Calculated properties

TaN(10-11) [P-6m2]/tetragonal CdSiAs$_2$(110) by r²SCAN+rVV10 with HSE06 band edges (remark: this method failed a lab check: a barrier's change between two metals on one substrate) → Schottky barrier Φ$_n$ 0.839 eV, Schottky barrier Φ$_p$ 0.615 eV
Pm-3m KTaO3(100) on Pmc21 InGaN2(100) [wurtzite (11-20)] by r²SCAN+rVV10 → ideal work of separation (W$_{sep}$) 0.808 J/m2, minimum distance across the interface d$_{min}$ 2.22 Å, potential step due to the interface dipole -2.51 eV
trigonal Ti$_2$O(01-11)/trigonal SiO$_2$(01-11) by r²SCAN+rVV10 with HSE06 band edges (remark: this method failed a lab check: a barrier's change between two metals on one substrate) → Schottky barrier Φ$_n$ 2.63 eV, Schottky barrier Φ$_p$ 5.23 eV
cubic LaMg(100) on a tetragonal Ni$_3$P(110) substrate by r²SCAN+rVV10 → ideal work of separation (W$_{sep}$) 2.80 J/m2, minimum distance across the interface d$_{min}$ 2.58 Å, work function of the film minus that of the substrate -2.36 eV
rhombohedral InF$_3$(10-14) on a cubic Ca$_2$Nb$_2$O$_7$(110) substrate by r²SCAN+rVV10 → ideal work of separation (W$_{sep}$) 1.27 J/m2, minimum distance across the interface d$_{min}$ 2.04 Å, potential step due to the interface dipole 1.60 eV
Rh(111)/rock salt-type MgO(001) interface by r²SCAN+rVV10 (remark: this method failed a lab check: a work of adhesion's change between two substrates) → separation work 1.00 J/m2, W$_{adh}$ (upper limit 2 × metal surface energy) 1.00 J/m2, θ$_c$ 129 deg
Pnma GaO2H(100) on C2/m Ga2O3(100) by r²SCAN+rVV10 with HSE06 band edges → E$_v$(film) - E$_v$(substrate) -1.02 eV, E$_c$(film) - E$_c$(substrate) 0.332 eV
tetragonal Ni$_2$B(110) on a cubic PbS(100) substrate, fit 2 by r²SCAN+rVV10 (remark: this method failed a lab check: work of separation) → ideal work of separation (W$_{sep}$) 2.02 J/m2